Calculations on the surface reaction Al(Me-amd)Cl$_{2}$(ads) → Al(Me-amd)Cl(ads) + Cl(ads) on RuAl(110) with Al/Ru termination (Me-amd: N,N'-dimethylacetamidinate) with harmonic transition-state theory on RPBE//rev-vdW-DF2 yield a log10 of the forward rate coefficient in s⁻¹ at 200 °C of 10.6, a log10 of the forward rate coefficient in s⁻¹ at 300 °C of 10.8, a log10 of the forward rate coefficient in s⁻¹ at 400 °C of 11.0, a log10 of the reverse rate coefficient in s⁻¹ per surface site at 300 °C, for unit coverages of the reacting species of 7.5 and a log10 of the probability of reaction per surface impingement from the gas at 300 °C of -8.0.
With r²SCAN, we obtain for the (O$_{\mathrm{i}}$ + F$_{\mathrm{i}}$) complex in diamond-cubic Ge (at the measured lattice, charge +1, Cs symmetry, atom: the defect's O, with 2 Ge as neighbours) a highest single-atom vibrational wavenumber with all other atoms frozen of 728 cm^-1, an Einstein-oscillator wavenumber ν̃_E for one atom vibrating along its second-stiffest axis in an otherwise rigid lattice of 462 cm^-1 and an Einstein wavenumber along the softest principal axis (all other atoms fixed) of 165 cm^-1.
With r²SCAN, we obtain for Si on Al's site next to a vacancy of La in rhombohedral LaAlO3 in R-3c (in its lowest form at each charge) (remark: rough, as the host's stress is far from linear; not checked against measurements) a lowest eigenvalue of the elastic dipole tensor in charge state -2, with the Fermi level at the VBM (positive for lattice expansion) of -10.9 eV, an intermediate principal double-force moment of the defect (elastic dipole, positive = expansive), charge -2, Fermi level at the top of the valence band of -10.9 eV and a largest principal value of the elastic dipole tensor in charge state -2 with the Fermi level at the VBM (positive for lattice expansion) of -3.8 eV.
With HSE06, we obtain for the (F$_{\mathrm{O}}$ + Al$_{\mathrm{Hf}}$) complex in ordered Hf$_{0.5}$Zr$_{0.5}$O$_{2}$ in Pc (polar orthorhombic phase, Hf and Zr in alternate (001) planes, charge +1, spin 1/2, on the O site with 2 Hf and 1 Zr at a mean 2.11 Å, about C1 symmetry, nucleus: O with 1 Al at 1.88 Å and 2 Zr at 2.05 to 2.22 Å, 2.65 Å from the atom with the most spin) (remark: a lower, rearranged state exists) a ¹⁷O Fermi contact term of -7.56 MHz, a ¹⁷O anisotropic HFCC A$_{aniso}$ (A∥ = A$_{iso}$ + 2A_aniso) of -6.35 MHz, a net spin within the atom's Voronoi cell of 0.035 electrons, a net s-electron spin within the atom's projector augmented-wave sphere of 0.001 electrons and a l = 1 component of the spin population in the atom's PAW sphere of 0.031 electrons.
Calculations on gaseous MoCpH(CO)2 (name: dicarbonyl(cyclopentadienyl)hydridomolybdenum) with binary-encounter-Bethe (BEB) theory on G0W0 levels//ωB97X-D3(BJ) (remark: not checked against measurements; a ground state's spin is unsure) yield a total electron impact ionisation cross-section at 8 eV of 0.251 Å², a total electron impact ionisation cross-section at 10 eV of 1.15 Å², a total electron impact ionisation cross-section at 12 eV of 2.63 Å², a total electron impact ionisation cross-section at 15 eV of 5.03 Å², a total electron impact ionisation cross-section at 20 eV of 10.2 Å² and a total electron impact ionisation cross-section at 30 eV of 17.6 Å².
Calculations on Sc on Si's site next to vanadium (V, which isn't a vacancy) on Si's site in 4H-SiC in P63mc (4H polytype, charge +1, spin 1/2, on the quasi-cubic site of Si and the quasi-cubic site of Si, about C1 symmetry, nucleus: C with 4 Si at 1.90 to 1.95 Å and 1 Sc at 2.94 Å, 3.17 Å from the atom with the most spin) with DD-PBE0 on HSE06 geometries yield an isotropic HFCC for ¹³C of 5.02 MHz, a ¹³C anisotropic hyperfine parameter b (A∥ = a + 2b) of 3.48 MHz and a net spin within the atom's Voronoi cell of 0.030 electrons.
With PBEsol on HSE06 geometries, we obtain for the (Zr$_{\mathrm{Al}}$ + Ti$_{\mathrm{Al}}$) complex in wurtzite AlN in P6$_{3}$mc (charge 0, spin 1, about Cs symmetry, nucleus: Al with 4 N at 1.83 to 1.90 Å, 3.23 Å from the atom with the most spin, mean of 2 alike) (remark: the ground state is unsure) an aluminum-27 nuclear quadrupole coupling eQV_zz/h of 3.38 MHz and a net spin within the atom's Voronoi cell of 0.017 electrons.
With r2SCAN+rVV10, we obtain for a top Mn atom (originally bonded to 5 Cl) carrying 2 SCH3 (the surface has 2 Cl fewer) on (10-14) facet of MnCl$_{2}$ (in-plane supercell area: 1.58 nm2) a QTAIM charge of the Mn atom of 1.32 e, a net Bader charge of all ligands of -1.13 e, an outward displacement Δz of the manganese atom of 0.20 Å, a shortest bond length between the Mn atom and the surface of 2.45 Å and a no. of Mn-surface bonds left of 2.
With r2SCAN ΔSCF on r2SCAN+rVV10 geometries, we obtain for a surface O atom (bonded to 3 La, and to Al of the adsorbate; 0.3 Å below the adsorbate-free surface's top heavy atom) beside the adsorbed product of the step O-H* + AlCl3 → O-AlCl2* + HCl on hydroxylated hexagonal La$_{2}$O$_{3}$(0001) (10.0 OH/nm²) (surface coverage 0.83 nm⁻²) (remark: its lab check passed, but had no case like this; one of several forms of this termination; the surface is metastable, as it has a lower form; the substrate's O line converged slowly; the product may have lower forms; a little less sure, as it converged slowly) a ΔE$_{B}$(O 1s) relative to the substrate line of 0.82 eV and an O 1s final-state shift vs. the substrate line of 0.73 eV.
With HSE06-D3(BJ)//r2SCAN+rVV10, we obtain for the reaction Si(CF3COO)3* + CF3COOH(g) → Si(CF3COO)4* + H* (on O) at a top Si atom (originally bonded to 4 O) on amorphous SiO2 with 1.4 free OH per nm² (1.45 nm² cell) (remark: not checked against measurements; a state is an ion pair, not a neutral adsorbed molecule; a state may be metastable; another Si also takes a fifth neighbour, which the equation doesn't show; crowded by its periodic images; one patch of a glass that a learned potential made; the site is in a strained three-membered ring; the surface is metastable, as it has a lower form) a ΔE$_{uptake}$ of the ligand of -0.75 eV.
Calculations on interstitial F next to interstitial H in wurtzite GaN in P63mc (net spin 1 μB at charge +1 and 0 μB at charge 0, in a metastable form at charge 0) with HISS (remark: the same atoms are lower as another defect; this method missed its lab check) yield a transition level ε(+1/0) measured from the VBM of 0.74 eV and a transition level ε(+1/0) measured down from the CBM of 3.32 eV.
Calculations on the gas-phase formation of Hf(CH$_{3}$)$_{2}$F$_{2}$ and Al(CH$_{3}$)$_{2}$F from Hf(CH$_{3}$)F$_{3}$ and Al(CH$_{3}$)$_{3}$ via ligand exchange with ωB97X-D3(BJ) yield a d(Hf-F) for the reacting bond of reactant 1 of 1.91 Å, a Mayer's bond order for the reacting hafnium-fluorine bond in the first-listed reactant of 0.98, a Hirshfeld stockholder charge of the first reactant's hafnium atom of 0.97 e, a second reactant's reacting Al–C bond length of 1.96 Å, a Mayer bond index for the Al-C bond that reacts in the second reactant of 1.05 and a Hirshfeld charge on Al in the second reactant of 0.59 e.
Calculations on an ordered monolayer of the phosphonic acid C4H11O3P (R-PO(OH)2 → RPO3H* + H*, R = butyl, H* on a surface anion) on rutile TiO$_{2}$, clean (110) surface with BEEF-vdW on rev-vdW-DF2 geometries (remark: this kind of calculation missed its lab check; sensitive to the slab's thickness; at one density or more, not every molecule is bonded to the surface; at one density or more, protons moved, so the layer isn't quite the equation's product) yield a grafting density giving the lowest per-molecule energy (of 2.61, 3.49 and 5.23) of 2.61 molecules/nm².
With LAK on r2SCAN geometries, we obtain for an O atom (bonded to 3 Ga; 2.84 Å from the defect) at an O vacancy holding one H (charge -1; as H on metal; the missing O was bonded to 2 Ga and 1 Zn; nearest metals Zn at 1.8 Å, Ga at 1.8 Å, Ga at 2.4 Å, Ga at 3.0 Å and Ga at 3.2 Å) in gallium zinc oxide (amorphous, 2 Ga per 1 Zn) (remark: such values missed their lab check; a learned potential made the glass; it may ionize in a larger cell; metals trap two of the electrons) an oxygen-17 quadrupolar coupling C_Q of 5.36 MHz.
With harmonic transition-state theory on rev-vdW-DF2, we obtain for HCOOH* → COOH* + H* on Ru(0001) already carrying 5.9 × 10¹⁴ Cl adatoms/cm² (periodic surface cell of 1.02 square nanometres) (remark: this method missed its lab check on clean surfaces' barriers; any barrier to entering the layer is left out) a log10 of the reactive sticking coefficient at 300 °C, neglecting site blocking by the layer of -3.7.
Calculations on the reaction Si2H6(g) + H* → SiH3* + SiH4(g) (exchange with a surface group; the molecule's Si atom bonds to the surface group's H atom, and the rest of the molecule stays on the surface) at a surface P atom on GaP (001) 2x2 with H surface termination (dimers each with one H adsorbed, cell 1.18 nm²) with r2SCAN+rVV10 (remark: not checked against measurements) yield a reactant E$_{ad}$ (negative for exothermic adsorption) of -0.46 eV, an E$_{rxn}$ (non-interacting reactants to non-interacting products) of 0.26 eV, a reaction energy from isolated reactants to adsorbed products (before desorption) of 0.06 eV and an energy of desorption of the volatile reaction product of 0.20 eV.
Calculations on the reaction Ti(CH3)Cl3* + H* → Ti(CH3)Cl2* + HCl* on Al-terminated Al3Ti(110) with rev-vdW-DF2 (remark: DFT didn't follow the whole path) yield a d(Ti–Cl) at the transition state for the bond being cleaved of 3.13 Å, a r(Cl···H) of the newly forming bond in the transition structure of 1.35 Å, a rigid-slab imaginary frequency at the first-order saddle point, given as a positive number of 40 cm^-1, a q$_{ads}$(TS), net Bader charge of -1.16 e and a ZPVE correction to the forward barrier height of -0.03 eV.
With r2SCAN+rVV10, we obtain for the etch step CF3I(g) → CF3 (on 2 Mg and 1 O) + I (on 2 Mg), with the surface's Mg-O parted (CF3I breaking its C-I bond) on bare (100)-oriented MgO substrate (lateral cell size: 1.41 nm²) a change in outward dipole moment per cell from the initial surface to the adsorbed products of -1.14 e Å.
Calculations on gaseous RhCp(CO)(thf) (name: carbonyl(cyclopentadienyl)(tetrahydrofuran)rhodium) with binary-encounter-Bethe (BEB) theory on G0W0 levels//ωB97X-D3(BJ) (remark: not checked against measurements) yield a maximum total EI cross section of 36.4 Å² and a peak position of the electron-impact ionization cross section of 75 eV.
With B3LYP-D4/C-PCM, we obtain for the first transition state in the aqueous cleavage of the Si-H bond of SiH3-H by HF2⁻ with NH4⁺ (3 further explicit waters, etchant at 1 mol/L, its parts already together, associative path; at this point: Si-F forms and 2 H transfers) a r(Si–H_leaving) of 1.482 Å, an imaginary frequency (absolute value) of 163 cm^-1, a length of the forming Si–F bond of 2.154 Å and an attack angle relative to the bond to the leaving group of 81 °.
Calculations on Ge$_{\mathrm{Y}}$ in bixbyite Y$_{2}$O$_{3}$ (Y site with 6 O ligands, mean bond length 2.28 Å, net spin moment 0 μB when the charge is +1 and 1 μB when it is 0) with HISS (remark: one charge is never the lowest (negative U); one vibration describes it poorly; such values missed their lab check) yield a S$_{HR}$ in charge state +1, from the geometry of charge state 0 of 40, a ħΩ (charge +1, +1/0 configuration coordinate) of 69 meV and a ħΩ (charge 0, +1/0 configuration coordinate) of 27 meV.
Calculations on a short-circuited capacitor of tetragonal P4mm KNbO$_{3}$(001) with Rh-terminated RhAl(001) electrodes (16 cation planes thick, ending in NbO$_{2}$ below and KO above, CsCl-type RhAl strained to fit the film, abrupt single-domain model, polarized toward the top interface, planes counted from the interface that the polarization points away from) with r2SCAN+rVV10 (remark: not checked against measurements; the electrode is strained by up to 5.6%) yield an out-of-plane polar offset Δz(cation–anion) at cation plane 7 of 0.15 Å, an out-of-plane polar offset Δz(cation–anion) at cation plane 8 of 0.10 Å, an out-of-plane polar offset Δz(cation–anion) at cation plane 9 of 0.15 Å, an out-of-plane polar offset Δz(cation–anion) at cation plane 10 of 0.10 Å, an out-of-plane polar offset Δz(cation–anion) at cation plane 11 of 0.15 Å and an out-of-plane polar offset Δz(cation–anion) at cation plane 12 of 0.10 Å.
With HISS, we obtain for Zn on In's site in bixbyite In2O3 in Ia-3 (on the In site with 6 O neighbours at a mean 2.19 Å, net spin 1 μB at charge 0 and 0 μB at charge -1, in a metastable form at charge 0) (remark: the same atoms are lower as another defect; the carrier changes its orbital on the way; the host also self-traps holes; such barriers missed their lab check, and real ones can be far lower) a ΔE$_{b}$ for h⁺ capture (Marcus), initial charge state -1 of 0.00 eV.
Calculations on the formation of W(OH)F$_{5}$ from WOF$_{4}$ and HF via gas-phase addition with ωB97M-V//ωB97X-D3(BJ) (remark: not checked against measurements) yield a reaction enthalpy ΔH$_{r}$ (298 K) of -42.7 kJ/mol, a ΔG of reaction at 100 °C and 1 bar of 2.1 kJ/mol, a ΔG of reaction at 200 °C and 1 bar of 14.5 kJ/mol, a ΔG of reaction at 300 °C and 1 bar of 26.7 kJ/mol and a ΔG of reaction at 400 °C and 1 bar of 38.8 kJ/mol.